| formula | symmetry | case | theory | E_surf [J m-2] |
|---|---|---|---|---|
| (110) CsSnS3 surface | #2 | 10.8 Å thick film | DFT-PBEsol | 0.18 |